Calculated properties

r2SCAN meta-GGA predicts that Pt2Rh3V4 [C2/m] has a highest spin moment in any atom-centred sphere of 1.12 μ_B.